DFT results

Fe4GaAl3 [Pmmm], Co_Fe (next to 8 Al), 1 out of 16
functional: SOGGA
remark: doubtful: it includes the strain energy of another functional's geometry
energy of substitution: -0.6 eV

ZnInPS [R3m], Cd_Zn, 1 out of 7
functional: PBEsol+D3(BJ)
remark: doubtful: it includes the strain energy of another functional's geometry
energy of substitution: 0.1 eV

ZrSnPt3Se10 [P3m1], Bi_Se (site 7 of 10), 1 out of 30
functional: HSE06+D3(BJ)
energy of substitution: 0.5 eV

SnGe11 [R3], P_Ge (site 2 of 7), 1 out of 44
functional: DFT-PBEsol
remark: doubtful
energy of substitution: 0.5 eV

Ti2Pt3S5Se5 [P1], Ta substituting for Ti (next to 3 S and 3 Se), 1 in 4
functional: HSE06+D3(BJ)
remark: doubtful: it includes the strain energy of another functional's geometry
energy of substitution: 1.3 eV

CrCo5As [P4/mmm], Ni_Co (12-fold site), 1 out of 20
functional: TM
remark: doubtful: it includes the strain energy of another functional's geometry
energy of substitution: -0.1 eV

LaScB2O6 [R-3], Sr_La, 1 out of 4
functional: r²SCAN+D3(BJ)-ATM
energy of substitution: 4.0 eV

geikielite (magnesium titanate), H_O, 1 out of 24
functional: hybrid DFT (HSE06)
energy of substitution: 4.9 eV

SrTaNO2 [I4cm], Y_Sr, 1 out of 8
functional: r²SCAN+D3(BJ)-ATM
energy of substitution: 0.1 eV

H2MnOCl2 [Pnma], N_O, 1 out of 8
functional: DFT (r2SCAN)
energy of substitution: 3.5 eV

Hf3Zr3C4N2 [P-3m1], O_N, 1 out of 6
functional: MACE-MPA-0 (machine-learned potential)
energy of substitution: -1.8 eV

LaAuIn5 [P4/mmm], Al_In (12-fold site), 1 out of 20
functional: hybrid DFT (HSE06)
remark: doubtful: it includes the strain energy of another functional's geometry
energy of substitution: 0.4 eV

B2 PdCu [Pm-3m], Cd substituting for Cu, 1 in 16
functional: hybrid DFT (HSE06)
energy of substitution: -0.8 eV

Y3In4 [R-3], Zn substituting for In (8-fold site), 1 in 16
functional: PET-OMAD-S (machine-learned potential)
energy of substitution: 0.3 eV

Zn2GeSiAs4 [I-42m], Ga substituting for Si, 1 in 4
functional: hybrid DFT (HSE06)
remark: doubtful: it includes the strain energy of another functional's geometry
energy of substitution: 0.0 eV

CdZnSeTe [I212121], Sb_Se (site 2 of 2), 1 out of 8
functional: DFT (LDA)
remark: doubtful
energy of substitution: 1.8 eV